Computed values

[Stillinger-Weber (force field)] rhombohedral HgS₄Te₂Zn₅ (space group R3): volume = 23.7 Å^3/atom